Simulation summary

Within hybrid DFT (HSE06), Mo2Ta2S5Te3 in P3m1 (remark: doubtful) is found to have an electronic DOS in a window of about ±0.4 eV centered on the Fermi energy of 0.211 states/eV per atom and a spin polarization near EF of -33.62 %.
Ti5Ni3Pd3Al in Imm2 was studied in DFT (r2SCAN), where its electronic DOS in a window of about ±0.4 eV centered on the Fermi energy equals 1.038 states/eV per atom.
Nb5Si3 in I4/mcm (+3% uniaxial strain along [100]) was studied in DFT (r2SCAN), where its electronic DOS in a window of about ±0.4 eV centered on the Fermi energy equals 0.407 states/eV per atom, its elastic strain energy equals 14.86 meV per atom and its uniaxial normal stress (compression negative) equals 9.639 GPa.
VSn3S7Te in P3m1 was studied in DFT (LDA), where its electronic DOS in a window of about ±0.4 eV centered on the Fermi energy equals 0.403 states/eV per atom, its spin polarization near EF equals 52.09 % and its largest on-site spin moment equals 1.171 μ_B.
TiZr3S4Se4 in P3m1 (lattice fixed to that of TiW3S4Se4) was studied in optB88-vdW+SOC, where its electronic DOS in a window of about ±0.4 eV centered on the Fermi energy equals 0.537 states/eV per atom.
Within hybrid DFT (HSE06), Cd2Ga2Sn3 in P-1 (P-1 ordered phase, 50% dissimilar pairs) is found to have an electronic DOS in a window of about ±0.4 eV centered on the Fermi energy of 0.376 states/eV per atom.
Mg2ScWO6 in R3 (R3 ordered phase, 75% dissimilar pairs) was studied in WC, where its electronic DOS in a window of about ±0.4 eV centered on the Fermi energy equals 0.540 states/eV per atom.
Within SOGGA, Cu2Sn3GeTe6 in C2/m is found to have an electronic DOS in a window of about ±0.4 eV centered on the Fermi energy of 0.375 states/eV per atom.
Fe5PdPt6 in Immm was studied in DFT (r2SCAN), where its electronic DOS in a window of about ±0.4 eV centered on the Fermi energy equals 0.607 states/eV per atom, its spin polarization near EF equals -46.40 % and its largest on-site spin moment equals 3.418 μ_B.
Within DFT (LDA), AgS in C2/c is found to have an electronic DOS in a window of about ±0.4 eV centered on the Fermi energy of 0.392 states/eV per atom.
La8IrRuZn6 in Cmmm (external pressure of 1 GPa) was studied in vdW-DF-cx, where its electronic DOS in a window of about ±0.4 eV centered on the Fermi energy equals 0.774 states/eV per atom.
Au4Sn2BiSb in Cccm was studied in DFT (LDA), where its electronic DOS in a window of about ±0.4 eV centered on the Fermi energy equals 0.456 states/eV per atom.
Cr2VNb2N5 in P-1 (C2/m ordering) was studied in hybrid DFT (HSE06), where its electronic DOS in a window of about ±0.4 eV centered on the Fermi energy equals 0.186 states/eV per atom, its spin polarization near EF equals 41.00 % and its largest on-site spin moment equals 2.555 μ_B.
InAlWSe6 in P-31c was studied in DFT (r2SCAN), where its electronic DOS in a window of about ±0.4 eV centered on the Fermi energy equals 0.403 states/eV per atom.
La3In3ZrTe8 in R-3m (lattice fixed to that of Y3In3ZrTe8) was studied in DFT (r2SCAN), where its electronic DOS in a window of about ±0.4 eV centered on the Fermi energy equals 0.122 states/eV per atom, its G_Hill equals 21.53 GPa, its VRH Young's modulus equals 52.22 GPa, its C11 equals 58.88 GPa, its C12 equals 14.21 GPa and its C13 equals 18.28 GPa.
Co7LiCu4 in Pmm2 was studied in TM, where its electronic DOS in a window of about ±0.4 eV centered on the Fermi energy equals 0.833 states/eV per atom, its spin polarization near EF equals -60.25 % and its largest on-site spin moment equals 1.672 μ_B.